First-principles data

When an isolated Cu adatom on W(110) whose top layer contains Sn at a fraction of 1/4 is calculated with RPBE (remark: the same calculation in r2SCAN+rVV10 missed its lab check on metal adatoms; the added element's arrangement is assumed), the adatom adsorption energy E_ads (gas-phase atom as zero, negative if bound) is -2.763 eV. When NbN [Fm-3m] ([110] tensile deformation with full transverse and shear relaxation) is calculated with DFT (PBEsol) (remark: not checked against measurements; in r2SCAN the structure is unstable, or nearly so, even before it's strained; earlier instabilities weren't tested), the engineering strain corresponding to the ideal tensile strength is 7.2 %. We ran HSE06 ΔSCF on r2SCAN+rVV10 geometries on an N atom (in C6H18N3Sn; bonded to 2 C and Sn; one of 3 alike) of reacted Sn(NMe2)4 (split into C6H18N3Sn (on Si) and C2H6N (on Si)) on H–Si(100)(2×1) with one Si–H bond per dimer atom (adsorption density 0.85 nm⁻²) (remark: its lab check passed, but had no case like this; other products may be lower) and found that its binding energy Eb of the nitrogen 1s level with respect to the vacuum level of the surface without adsorbates (calibrated to one measured line) is 402.32 eV. When the reaction CH2C(CH)OH* → CH2C(CH)O* + H* on Ru(0001) is calculated with rev-vdW-DF2, the oxygen-hydrogen distance in the activated complex (bond being broken) is 1.38 Å, the magnitude of the imaginary frequency at the transition state in the rigid-slab approximation is 1257 1/cm, the total net Bader charge of the adsorbed species in the TS geometry is -0.72 e and the ZPE correction to the forward barrier is -0.18 eV. When H_i in Fe [Im-3m] (ferromagnetic, p(H2) = 1 bar, assuming no compound formation) is calculated with RPBE, the log10 of the equilibrium concentration of dissolved H in atoms per host atom at 100 °C is -7.2, the log10 of the equilibrium concentration of dissolved H in atoms per host atom at 400 °C is -5.2 and the log10 of the equilibrium concentration of dissolved H in atoms per host atom at 800 °C is -4.3. When CuS → Cu + S (gas phase) is calculated with ωB97M-V//ωB97X-D3(BJ) (remark: not checked against measurements), the bond cleavage energy at 0 K is 2.96 eV. When an N atom (bonded to 2 C and Si, and to Zn of the surface; one of 2 alike) of intact adsorbed SiMe2(NMe2)2 on bare amorphous InGaZnO4 (coverage 0.86 per nm²) is calculated with r2SCAN on r2SCAN+rVV10 geometries (remark: one small patch, and a learned potential made the glass), the Bader atomic charge q(N) in the electronic ground state is -1.49 e, the QTAIM charge of N in the presence of the core hole, including the hole's charge is -1.31 e, the ΔN_Bader of the adsorbate (core-hole state minus ground state, overestimates charge transfer) is 0.17 and the range of initial-state N 1s core-level shifts among like atoms (max − min) is 0.10 eV. We ran r2SCAN-D4//ωB97X-D3(BJ) on the gas-phase ion-pair formation e⁻ + ZnEt(OMe) → ZnEt⁺ + OCH3⁻ + e⁻ (remark: not checked against measurements) and found that its 0 K thermochemical limit for the reaction is 9.15 eV. We ran rev-vdW-DF2//r2SCAN+rVV10 on the reaction MoO2Cl2 → MoO2Cl* + Cl* at a full inhibitor layer of pyridine (bound by pyridine → C5H4N* + ½ H2; 4.7 per nm²) on bare Cu(111) (1.48 nm² cell) (remark: not checked against measurements; the adsorbed precursor is ionized, so this holds only at about one per cell; the inhibitors move aside, over an unknown barrier) and found that its activation barrier from the adsorbed state is 1.81 eV. We ran ωB97M-V//PBE0-D3(BJ) on the gas-phase reaction CaEt2 → CaHEt + C2H4 (remark: not checked against measurements) and found that its ΔH(298 K) of reaction is 84.3 kJ/mol, its Gibbs free energy change of the reaction at 298 K and 1 bar is 42 kJ/mol, its Gibbs free energy change of the reaction at 500 K and 1 bar is 10 kJ/mol and its Gibbs free energy change of the reaction at 700 K and 1 bar is -22 kJ/mol. We ran r2SCAN+rVV10 on a SrRuO3/t-BaTiO3 (P4mm)/SrRuO3 (001) junction with SrO-terminated electrodes at zero bias (short circuit) (17 cation-containing layers, TiO2 facing the electrodes, film at -0.6% equibiaxial strain, cubic SrRuO3 perovskite strained into registry with it, atomically abrupt, monodomain) (remark: this method missed its lab check; sensitive to spin; includes any change in the interface's bonding) and found that its n-type SBH difference between polarization states (away from minus toward the electrode) is 0.89 eV, its ΔφBn on switching P from pointing toward the electrode to pointing away from it, scaled to the thick-film limit is 1.36 eV and its effective screening length is 0.161 Å. We ran PBE0-D3(BJ)/SMD//B3LYP-D4 on the Ge–H bond-breaking reaction between HF and the Ge(GeH3)2(OH)–H cluster model of Ge in water (1 M etchant, +3 explicit H2O, direct reaction, no adduct formed) (remark: this method missed its lab check) and found that its G(reactant complex) − G(separated reactants) at 25 °C is 14.6 kJ/mol, its ΔG‡ vs. separated reactants (Ge–F formation, Ge–H cleavage, H transfer, 25 °C) is 117.2 kJ/mol and its Gibbs energy ΔG of the post-reactive complex relative to the reactants at infinite separation (25 °C) is -1.2 kJ/mol. We ran DFT (PBEsol) on C_Sb in GaSb (defect charge of -1) (remark: the host's gap nearly or wholly closes in this functional) and found that its radial force constant kr between C and each of its 4 nearest Ga neighbours is 5.8 eV/Å². When the dissociation of adsorbed SiH3CH3 into adsorbed SiH2CH3 and adsorbed H on the Ru/Si-terminated (110) surface of CsCl-type RuSi is calculated with rev-vdW-DF2 (remark: it probably has a faster way to split), the silicon-hydrogen distance in the activated complex (bond being broken) is 3.26 Å, the magnitude of the imaginary frequency at the transition state in the rigid-slab approximation is 485 1/cm, the total net Bader charge of the adsorbed species in the TS geometry is 0.03 e and the ZPE correction to the forward barrier is -0.07 eV. When thermal ALD of NbSi2 on Si-terminated NbSi2(10-12) from NbBr5, then SiH2I2 (doses: 10 Pa for 2 s then 100 Pa for 10 s, with 5 s purges) is calculated with a mean-field microkinetic model on r2SCAN+rVV10//rev-vdW-DF2 (worse than guessing on published processes) (remark: this model missed its lab check; some by-products' volatility is assumed; saturation is unsure, as dense layers rebuild the surface; no growth of NbSi2, with solid Nb3Br8 favoured; that may be false, as this functional puts deposition too far uphill), the net growth per cycle (GPC) of Nb at 100 °C is 0.00 atoms/nm² and the net growth per cycle (GPC) of Si at 100 °C is 0.00 atoms/nm². When the surface vacancy defect (V_Mo) on BCC molybdenum (110) (ideal bulk termination) is calculated with DFT (PBEsol) (remark: the same calculation in r2SCAN missed its lab check on pure metals' adatoms), the activation energy for migration along [001] is 1.31 eV, the diffusion activation energy (formation + migration) along [001] is 2.85 eV, the energy barrier to migration at right angles to [001] is 1.31 eV and the activation energy for diffusion perpendicular to [001] (sum of formation and migration energies) is 2.85 eV. We ran ωB97M-V//ωB97X-D3(BJ) on Cl⁻ formation from gas-phase WHCl3⁻ by neutral loss of WHCl2 (remark: not checked against measurements) and found that its fragmentation energy at 0 K is 2.63 eV. When V_O defect in amorphous In-Ga-Zn oxide, In/Ga/Zn = 3/2/1 is calculated with HISS (remark: a learned potential made the glass; leaves out levels buried in the valence band; some of its traps are shallow in r2SCAN, and may ionise in a larger cell), the standard deviation across sites of the occupied Kohn–Sham defect state energy, in the 0 charge state is 0.49 eV. We ran PBEsol on rescaled r2SCAN geometries (VASP) on Sc replacing Ga at the coherent twin interface with (111) twin plane in GaP [F-43m] (rotational twin, charge state 0) (remark: not checked against measurements) and found that its segregation energy at the site closest to the fault plane (negative = bound) is -0.045 eV and its E_seg at the most stable site near the fault, negative for binding is -0.056 eV. We ran DFT (PBEsol) on the Si-terminated fluorite CoSi2(111) / 11.4 C atoms per nm² / Si-terminated fluorite CoSi2(111) junction (listed from the bottom up, close-packed rows parallel, the two leads aligned) (remark: the same calculation in r2SCAN missed its lab check; an idealized interface; a lower structure may exist) and found that its W_sep (weakest cleavage plane) is 1.96 J m⁻². When a single interstitial Ru atom in a-Ga2O3 (q = +4 e, Fermi level in mid-gap, arithmetic mean over the global-minimum sites of the cells) is calculated with r2SCAN+rVV10 on r2SCAN geometries (remark: not checked against measurements; a learned potential made the glass), the insertion energy relative to bulk Ru is 0.63 eV and the E_sol (ref. free Ru atom) is -6.04 eV. We ran transition-state theory on r2SCAN+rVV10 on the reaction O-H* + HfCp2Cl2 → O-Hf(C5H5)Cl2* + CpH (HfCp2Cl2 = dichlorobis(cyclopentadienyl)hafnium) on methylated amorphous SiO2 with 2.8 Si-CH3/nm² and 1.4 OH/nm² (model of SiOCH) (A = 1.45 nm², P = 10 Pa) (remark: this method missed its lab check on sticking probabilities; a lower path may exist; one patch of a glass that a learned potential made; the slab may have a lower form; with estimated vibrations) and found that its log10 of the net rate per site in s⁻¹ at 150 °C, ignoring competing reactions is -6.6, its log10 of the net rate per site in s⁻¹ at 250 °C, ignoring competing reactions is -5.8, its log10 of the net rate per site in s⁻¹ at 350 °C, ignoring competing reactions is -5.3 and its log10 of the net rate per site in s⁻¹ at 450 °C, ignoring competing reactions is -4.9. We ran transition-state theory on HSE06-D3(BJ)//r2SCAN+rVV10 on SiH4 adsorbed on Si0.5Ge0.5(100)-2×1 surface with one chlorine atom bonded to each end of every dimer (A = 1.22 nm², P = 10 Pa) (remark: not checked against measurements; one random arrangement of the alloy) and found that its log10(θ) at adsorption-desorption equilibrium for the intact molecule, 250 °C, reactions ignored is -7.7. When the gas-phase dissociation GeMeF3 → GeMeF2 + F is calculated with PBE0-D3(BJ)//ωB97X-D3(BJ) (remark: not checked against measurements), the bond cleavage energy at 0 K is 5.35 eV.